Simulation summary

compound	symmetry	system	functional	result
La3P2S	P-3m1	(11-20) surface, 8.4 Å film	r²SCAN	vacuum work function 2.67 eV
LaCr2Si2C	P4/mmm	neutral vacant La site (Va_La), 24-atom simulation cell	PBEsol+DMFT	highest long-lived on-site d-electron moment in the paramagnetic (PM) phase 0.747 Bohr magnetons; largest unscreened (instantaneous) d-shell local moment 2.052 Bohr magnetons
LaAg3Zn2(10-10) surface	P6_3/mmc	3.9 Å thick layer	r²SCAN	DOS within ~0.2 eV of E_F 0.582 states/eV per atom
K<sub>2</sub>HSBr	P2<sub>1</sub>/m, #11	Rb-for-K substitution (7-fold site), 1 out of 12	HSE06	calculated largest eigenvalue gap in the neighborhood of the Fermi level 4.544 eV; calculated ε(lowest unoccupied) − ε(highest occupied) 4.544 eV